With r²SCAN+U+rVV10, we obtain for monoclinic C1 F4 Fe2 O3 (P2₁/c, monoclinic) a calculated energy band gap of 3.89 eV. Calculations on monoclinic tribarium tungstate (C2/c, monoclinic) with r²SCAN+U yield a calculated energy band gap of 3.43 eV.